DFT results

* vacant S site near the amorphous HfO2/monolayer MoS2 interface, distance 1.5 Å from interface 2 into the MoS2 monolayer, site bonded to 3 Mo atoms: TASK (remark: one site in one model; the same calculation in HSE06 missed its lab check) (+1/0) charge transition level above the VBM of monolayer MoS2 0.19 eV
* O dangling bond (backed by one Al) near the interface of amorphous Al2O3 on monolayer MoS2, distance from interface 2 into the amorphous Al2O3: 0.3 Å: HSE06+D3(BJ) (remark: one site in one model; a metastable level; a nearby site is lower; a lower state of another sort isn't counted; includes a wider rearrangement of the stack; the carrier is trapped on other atoms nearby; not converged with the cell's size; this method missed its lab check) (0/-1) charge transition level above the VBM of monolayer MoS2 1.33 eV, transition level below conduction band of monolayer MoS2 (0/-1) 0.79 eV, (0/-1) charge transition level above the VBM of amorphous Al2O3 2.45 eV, E_CBM(a-Al2O3) − ε(0/-1) 2.99 eV
* S vacancy near the h-BN/monolayer MoS2 interface, distance 1.5 Å from interface 2 into the MoS2 monolayer, site bonded to 3 Mo atoms: HISS (remark: one site in one model; includes a wider rearrangement of the stack; not converged with the cell's size; the same calculation in HSE06 missed its lab check) (+1/0) charge transition level above the VBM of monolayer MoS2 0.11 eV
* S vacancy with added 2 F near the interface of amorphous SiO2 on monolayer MoS2, 1.5 Å from interface 1, on the MoS2 monolayer side: HSE06+D3(BJ) (remark: one site in one model; a nearby site is lower; a lower state of another sort isn't counted; this method missed its lab check) (+2/0) charge transition level above the VBM of monolayer MoS2 0.07 eV